Calculated properties

We ran GGA-PBE on CsTiCl3 [P-6m2] and found that its calculated least direct gap is 0.37 eV.